Computed values

With r²SCAN-D4//rev-vdW-DF2, we obtain for solid Zr(C6H10NO)2(NEt2)2 (C6H10NO has SMILES CN=C(C)C=C(C)[O-]) (crystal of discrete molecules packed in C2/c, 2 f.u. in the primitive cell) (remark: the same calculation in rev-vdW-DF2 missed its lab check on differences between like compounds; melting and decomposition are ignored; this method overstates metal-organics' vapor pressures, on average over tenfold) a log10 of the vapor pressure in Pa (25 °C) of -1.6, a log10 of the vapor pressure in Pa (100 °C) of 2.5, a log10 of the vapor pressure in Pa (150 °C) of 4.4, a log10 of the vapor pressure in Pa (200 °C) of 5.9 and a sublimation temperature at a vapor pressure of 1 Torr of 365 K.

With r²SCAN-D4//rev-vdW-DF2, we obtain for solid Dy(hfac)3(C4H6N2)2 (C4H6N2 has SMILES Cn1ccnc1) (molecular crystal, C2/c, Z = 2 (primitive cell), ordered model of the disordered structure) (remark: the same calculation in rev-vdW-DF2 missed its lab check on differences between like compounds; melting and decomposition are ignored; this method overstates metal-organics' vapor pressures, on average over tenfold; the volume may be wrong, to judge by measurements; a very soft mode may overstate the entropy and pressure) a log10 of the vapor pressure in Pa (25 °C) of -4.3, a log10 of the vapor pressure in Pa (75 °C) of -0.4, a log10 of the vapor pressure in Pa (125 °C) of 2.5, a log10 of the vapor pressure in Pa (175 °C) of 4.7 and a sublimation temperature at a vapor pressure of 1 Torr of 391 K.

Calculations on solid Cd2(C12H28NP2Se2)2(Me)2 (C12H28NP2Se2 has SMILES CC(C)P(=[Se])(N=P([Se-])(C(C)C)C(C)C)C(C)C) (crystal of discrete molecules packed in P-1, 1 f.u. in the primitive cell) with r²SCAN+rVV10//rev-vdW-DF2 (remark: the same calculation in rev-vdW-DF2 missed its lab check on differences between like compounds; melting and decomposition are ignored) yield a log10 of the vapor pressure in Pa (25 °C) of -8.8, a log10 of the vapor pressure in Pa (150 °C) of -0.9, a log10 of the vapor pressure in Pa (200 °C) of 1.1, a log10 of the vapor pressure in Pa (250 °C) of 2.7 and a sublimation temperature at a vapor pressure of 1 Torr of 504 K.

Calculations on Cu4(C3H9O3P)4(O2CCF3)4 in the solid state (where C3H9O3P has the SMILES string COP(OC)OC) (molecular crystal, P-1, Z = 2 (primitive cell), ordered model of the disordered structure) with rev-vdW-DF2 (remark: this method missed its lab check on differences between like compounds; melting and decomposition are ignored; this method overstates metal-organics' vapor pressures, on average over tenfold; this functional's sublimation energies depend on the pseudopotentials) yield a log10 of the vapor pressure in Pa (125 °C) of 0.0.